Zr5Ga4Si in Cmcm, (010) surface / RPBE / adsorption energy of O by RPBE: -1.56 eV
Au4Hg2Cd3 in I4/mmm, (110) surface / RPBE (remark: relaxed again to a volume 9% larger than its try's) / adsorption energy of O by RPBE: 2.03 eV / adsorption energy of OOH by RPBE: 3.86 eV / adsorption energy of O less that of OOH by RPBE: -1.83 eV
CuAg2SeBr2(010) in No. 44, slab: large / RPBE (remark: relaxed again to a b axis 10% longer than its try's) / adsorption energy of O by RPBE: 2.22 eV / adsorption energy of OOH by RPBE: 4.52 eV / adsorption energy of O less that of OOH by RPBE: -2.30 eV
MnCo5Pt4 in C2, (001) surface, slab: large / RPBE / adsorption energy of O by RPBE: 0.59 eV
scandium niobium sulfide ScNb3S6 in No. 182, (0001) face / RPBE / adsorption energy of O by RPBE: -0.50 eV / adsorption energy of CO by RPBE: -0.78 eV / adsorption energy of O less that of CO by RPBE: 0.28 eV
Pt2Ga2Al intermetallic in No. 164, (01-11) face, slab: large / RPBE / adsorption energy of O by RPBE: 0.62 eV / adsorption energy of CO by RPBE: -0.65 eV / adsorption energy of O less that of CO by RPBE: 1.26 eV
FeNi2 in I4/mmm, (103) surface, slab: large / RPBE / adsorption energy of O by RPBE: -0.20 eV
La2Pd6Cu intermetallic in No. 225, (111) face / RPBE / adsorption energy of O by RPBE: 0.13 eV / adsorption energy of CO by RPBE: -1.38 eV / adsorption energy of O less that of CO by RPBE: 1.51 eV
hafnium cadmium thallium nitride Hf6Cd4Tl2N3 in No. 12, (001) face, slab: large / RPBE (remark: relaxed again to a volume 11% larger than its try's) / adsorption energy of O by RPBE: 1.30 eV
La6Nd4Ir23 in P-3m1, (0001) surface / RPBE / adsorption energy of O by RPBE: -1.07 eV / adsorption energy of N by RPBE: -0.63 eV / adsorption energy of N less that of O by RPBE: 0.44 eV
manganese iron rhodium antimonide Mn2FeRh4Sb in No. 123, (100) face / RPBE / adsorption energy of O by RPBE: -0.29 eV
Co2NiPt3 intermetallic in No. 164, (0001) face, slab: large / RPBE / adsorption energy of O by RPBE: 1.87 eV
Au2Al3Bi intermetallic in No. 164, (0001) face, slab: large / RPBE / adsorption energy of O by RPBE: 1.52 eV
Mo5TaHTe8(001) in No. 2 / RPBE / adsorption energy of O by RPBE: -0.62 eV / adsorption energy of C by RPBE: 3.42 eV / adsorption energy of C less that of O by RPBE: 4.04 eV
scandium niobium nitride Sc2NbN3 in No. 139, slab: large / RPBE / adsorption energy of O by RPBE: 0.20 eV
Au2Al3Pb intermetallic in No. 129, (001) face / RPBE / adsorption energy of O by RPBE: 1.10 eV
actinium palladium silicide Ac2Pd6Si in No. 99, (001) face / RPBE / adsorption energy of O by RPBE: -0.85 eV / adsorption energy of CO by RPBE: -1.17 eV / adsorption energy of O less that of CO by RPBE: 0.32 eV
Ni5GeBi(001) in No. 139 / RPBE (remark: relaxed again to a volume 12% larger than its try's) / adsorption energy of O by RPBE: 1.67 eV / adsorption energy of OH by RPBE: 0.67 eV / adsorption energy of O less that of OH by RPBE: 0.99 eV
1T-SnSe2(0001) in No. 164, slab: large / RPBE / adsorption energy of O by RPBE: 2.28 eV / adsorption energy of OOH by RPBE: 4.82 eV / adsorption energy of O less that of OOH by RPBE: -2.54 eV
Ta3Ag intermetallic in No. 12, (001) face, slab: large / RPBE / adsorption energy of O by RPBE: -0.39 eV
iron nickel indium nitride Fe3Ni3In2N2 in No. 166, (01-12) face / RPBE / adsorption energy of O by RPBE: 0.49 eV / adsorption energy of CO by RPBE: -1.51 eV / adsorption energy of O less that of CO by RPBE: 2.00 eV
Yb3Ni7B2 in P63/mmc, (0001) surface / RPBE / adsorption energy of O by RPBE: -1.12 eV
Ti5Nb4Pt6B18 in R-3m, (0001) surface / RPBE / adsorption energy of O by RPBE: 1.26 eV
manganese titanium nitride MnTiN2 in No. 123, (001) face, slab: large / RPBE / adsorption energy of O by RPBE: 1.39 eV / adsorption energy of H2O by RPBE: -0.10 eV / adsorption energy of O less that of H2O by RPBE: 1.49 eV